Computed values

| formula | space group | case | theory | result |
|---|---|---|---|---|
| AgGaAl4S8 | P-42m | calculated at 300 K | DFT (r2SCAN) | frequency below which heat is carried (50%) 77 cm-1; frequency below which heat is carried (90%) 218 cm-1 |
| vuagnatite (CaAlSiO4(OH)) | - | calculated at 300 K | DFT (r2SCAN) | median free path (heat carriers) 36 nm; median speed (heat carriers) 4.8 km/s; median lifetime (heat carriers) 6.8 ps |